crystal; case; theory; remark; result
S substituting for Sc at the Σ11 (113)[1-10] symmetric tilt grain boundary in L12 Al3Sc; 1.81 solute atoms per nm²; DFT (r2SCAN); -; "shortest S-Al distance 2.34 Å; shortest S-Sc distance 2.44 Å; expansion normal to the boundary, relative to the clean one -0.01 Å"
S substituting for Cu at the (211) twin boundary in θ-CuAl2; 2.71 solute atoms per nm²; DFT (r2SCAN); "may include another fault beside the boundary; the solute changed the boundary's structure"; "shortest S-Al distance 2.27 Å; Bader charge of the S solute -1.86 e; expansion normal to the boundary, relative to the clean one 0.37 Å"